We ran RPBE ΔSCF on r²SCAN+rVV10 geometries on a C atom (bonded to 3 H and C; one of 3 alike) of gaseous (tert-butyl)phosphine (PH2(tBu)) (isolated, in vacuum) and found that its binding energy E_b of the carbon 1s level with respect to the vacuum level on a scale anchored to one measured peak is 290.49 eV and its C 1s BE shift from C with 4 bonded H neighbors in CH₄ vapor is -0.35 eV. We ran r²SCAN+rVV10 with PBEsol's Born charges and ε∞ on Ba-substituted perovskite SrTiO₃ (3 Ba on Sr sites per 4 formula units) (lowest arrangement found, (111) film at +2% biaxial strain, space group Pm, pseudocubic axes a ≤ b ≤ c, single domain at 0 K and fixed strain) (remark: this method missed its lab check; for one orientation of the dopants; the cell is polar, so this may be a frozen ferroelectric's response; omits the quantum motion that keeps real SrTiO3 non-polar) and found that its lowest principal static k-value is 25.4, its middle eigenvalue of the static dielectric tensor is 45.4 and its ε_static (largest eigenvalue) is 56.4. We ran ωB97M-V//ωB97X-D3(BJ) on Br atom loss from gaseous CoClBr to form CoCl (remark: not checked against measurements) and found that its bond strength (BDE, 0 K) is 3.50 eV. When an In atom (bonded to 6 O; 3.51 Å from the defect) at an O vacancy holding one H (charge +1; as H on metal; the missing O was bonded to 3 In and 1 Zn; nearest metals In at 2.0 Å, In at 2.2 Å, Zn at 2.2 Å, In at 2.7 Å and In at 3.5 Å) in amorphous 5:1:3 indium-gallium-zinc oxide is calculated with LAK on r²SCAN geometries (remark: such values missed their lab check, which had only other elements; a learned potential made the glass), the nuclear quadrupole interaction constant C_Q(¹¹⁵In) is -229 MHz. We ran GGA-PBEsol on monoclinic (P21/c) ZrO2 with Y on 6.25% of the cation sites and Nb on 6.25% of the cation sites (stress-free, one quasi-random Zr28Y2Nb2O64 cell) and found that its mean strain-clamped static permittivity, electronic plus ionic is 21.5, its lowest principal low-frequency permittivity at constant strain, electronic plus ionic is 17.3, its intermediate principal component of the static permittivity tensor (clamped) is 22.6 and its greatest principal value of the static relative permittivity tensor at zero strain change is 24.5. When gaseous GaH2I (name: dihydridoiodogallium) is calculated with ωB97X-D3(BJ), the Hirshfeld charge on Ga is 0.39 e, the Hirshfeld charge on each H atom is -0.11 e and the Hirshfeld charge on I is -0.17 e. We ran scalar-relativistic r²SCAN on a free pair of neutral lithium and iron atoms (lowest-energy electronic solution found, classical scattering integral over the repulsive part of the pair potential, energy as E_CM) (remark: not checked against measurements) and found that its σ_m at 100 eV is 1.45 Å², its σ_m at 300 eV is 0.729 Å², its σ_m at 1000 eV is 0.298 Å² and its σ_m at 3000 eV is 0.113 Å². When a lone molybdenum adatom on the bare (1̄11) facet of monoclinic-phase HfO₂ (adsorbed without reacting with the surface) is calculated with r²SCAN+rVV10 (remark: this method missed its lab check; rests on an intact structure that is metastable against reacting with the surface), the adsorption energy relative to the isolated gas-phase atom (positive = exothermic) is 1.18 eV.